Simulation summary

Compound	Space group	Case	Method	Remark	Result
hexagonal Fe<sub>6</sub>BGe<sub>2</sub>	#189	substitutional Sb impurity at the Ge site, 1/6 substitution	DFT-PBEsol	-	substitution energy 1.38 eV
trigonal CaMg<sub>2</sub>PBi	#156	-	PET-OMAD-S+D3(BJ) (machine-learned potential)	without LO-TO splitting	highest zone-center phonon 302 cm⁻¹
trigonal Hf<sub>2</sub>PdNi<sub>3</sub>Al<sub>2</sub>	#156	neutral antisite Ni on the Al sublattice (next to 6 Ni), 32 atoms/cell	DFT-PBEsol	-	density of states within about 0.4 eV of the Fermi level 0.593 states/eV per atom
B2 RhGa (110)	-	film 8.5 angstroms in thickness	DFT-PBEsol	-	surface energy 1.48 J/m²
trigonal Zr<sub>4</sub>TiNbN<sub>6</sub>	#156	neutral N vacancy (site 6 of 6), 48 atoms/cell	DFT-PBEsol	-	density of states within about 0.4 eV of the Fermi level 0.375 states/eV per atom
trigonal NbMo<sub>3</sub>SSe<sub>7</sub>	#156	substitutional Sb impurity at the S site, 1/4 substitution	rVV10	-	density of states within about 0.4 eV of the Fermi level 0.328 states/eV per atom
trigonal YInSn (11-20)	#156	film 9.1 angstroms in thickness	DFT (r2SCAN)	doubtful	density of states within about 0.2 eV of the Fermi level 0.222 states/eV per atom
monoclinic ZrSnSSe<sub>3</sub>	#6	-	rev-vdW-DF2	-	volume 25.3 Å³ per atom
orthorhombic V<sub>4</sub>Ni<sub>2</sub>P<sub>3</sub>	#38	-	DFT-PBEsol	-	volume 11.6 Å³ per atom
V5Si3	P63/mcm	Nb substituting for V (15-fold site), 1 in 20	r2SCAN+rVV10	doubtful: the cells may be in different spin or electronic states, so their differences needn't come from the stated change	spin polarisation near the Fermi level -1.75 %; net spin moment of the cell 0.588 μB; largest spin moment on one atom 0.883 μB
L12 TiPd3	Pm-3m	Li substituting for Pd, 1 in 24	DFT (r2SCAN)	-	substitution energy 1.04 eV
Ru<sub>2</sub>Co<sub>5</sub>	-	(0001) thin film, ≈14-Å-thick layer, film plane {111} in the underlying cubic frame, outermost Ru exchanged for Fe	DFT (r2SCAN)	-	magnetic moment 2.14 μB per atom
tetragonal Sc<sub>2</sub>HfCu (110)	#123	film 6.7 angstroms in thickness	hybrid DFT (HSE06)	-	density of states within about 0.2 eV of the Fermi level 0.925 states/eV per atom
BaSrIn2I6	R3	-	SevenNet-l3i5 (machine-learned potential)	-	elastic constant C44 3.22 GPa; highest zone-centre vibration of the computed cell 103.9 cm⁻¹; Poisson's ratio (Hill average) 0.351; longitudinal speed of sound in a polycrystal 1.491 km/s; transverse speed of sound in a polycrystal 0.714 km/s; elastic Debye temperature 63.98 K
Ta5MoN6	P-6	-	r2SCAN+SOC	-	formation energy -1.14 eV per atom
trigonal HfZrSSe<sub>3</sub>	#156	substitutional I impurity at the S site (next to 3 Zr), 1/6 substitution	DFT-PBEsol	doubtful	net spin moment of the cell 0.000 μB; largest spin moment on one atom 0.000 μB
rhombohedral SiTe	#166	isolated sheet, 1L	hybrid DFT (HSE06)	-	density of states within about 0.2 eV of the Fermi level 0.080 states/eV per atom
monoclinic AuTeSe	#13	neutral antisite Au on the Se sublattice, relative to the pure elements, supercell of 24 atoms	mBEEF	doubtful: it includes the strain energy of another functional's geometry	formation energy 0.38 eV
tetragonal YPd<sub>3</sub>Au<sub>4</sub> (100)	#139	film 10.2 angstroms in thickness	DFT (r2SCAN)	-	density of states within about 0.2 eV of the Fermi level 0.402 states/eV per atom
trigonal SrPt<sub>2</sub>CuSi<sub>2</sub> (10-10)	#164	film 3.6 angstroms in thickness	DFT (r2SCAN)	-	work function 4.30 eV
hexagonal K<sub>3</sub>N	#193	substitutional P impurity at the N site, 25% P substitution	DFT (r2SCAN)	-	lattice constant a 7.709 Å; lattice constant c 7.685 Å; mean distance from the doped site to its 6 nearest neighbours 3.127 Å; change in volume per atom 5.492 %
orthorhombic In<sub>5</sub>PAs<sub>4</sub> (100)	#44	film 4.3 angstroms in thickness	WC	-	ionization energy 5.16 eV
cubic Ti<sub>2</sub>Ni	#227	substitutional Ga impurity at the Ni site, 1/8 substitution	r2SCAN+rVV10	-	density of states within about 0.4 eV of the Fermi level 1.183 states/eV per atom
Ga3AlN4	I-42m	neutral N vacancy, 32-atom cell	DFT (r2SCAN)	doubtful	net spin moment of the cell 0.093 μB; largest spin moment on one atom 0.022 μB